Computed values

With LDA, we obtain for CdZnHgSSe₂ in P1, #1 (remark: doubtful: it includes the strain energy of another functional's geometry) a ΔE_mix vs. Cm HgZn₂SSe₂ and Cm HgCd₂SSe₂ of 0.667 meV/atom.